Calculated properties

Calculations on a Ta atom occupying a W lattice site (TaW) in 2H-tungsten(IV) selenide (25% Ta-doped, under +0.8% (0001) epitaxial strain) with PBE+D3(BJ) (remark: doubtful) yield a net μ<sub>spin</sub> per cell of 0.227 μ_B and a largest local spin magnetic moment μ<sub>spin</sub> of 0.112 μ_B.
Calculations on a neutral Zn vacancy in Zn4S3O (space group P-43m) (32-atom cell) with PBE (remark: doubtful: the moment doesn't fit the electron count, so bands are partly filled on this k-mesh) yield a net μ<sub>spin</sub> per cell of 0.898 μ_B and a largest local spin magnetic moment μ<sub>spin</sub> of 0.140 μ_B.
Calculations on a neutral Sr vacancy (site 1 of 2) in Sr3Ca2O5 (space group C2/m) (30-atom cell) with RPBE yield a net μ<sub>spin</sub> per cell of 1.999 μ_B and a largest local spin magnetic moment μ<sub>spin</sub> of 0.267 μ_B.
With PW91, we obtain for a Cd atom occupying an In lattice site (CdIn) in ScInGa<sub>2</sub>O<sub>6</sub> (space group No. 146) (substituted fraction x = 1/4) a net μ<sub>spin</sub> per cell of 1 μ_B and a largest local spin magnetic moment μ<sub>spin</sub> of 0.070 μ_B.